Computed values

According to r²SCAN, TaIr2Zn(112) surface (I4/mmm, no. 139) (remark: on (112), C next to Ta, H to Ir and Ta) has a barrier to splitting adsorbed CH4 in r2SCAN of 0.81 eV, a barrier to splitting gaseous CH4 in r2SCAN of 0.602 eV and a transition-state energy for splitting CH4 in r2SCAN of 0.60 eV.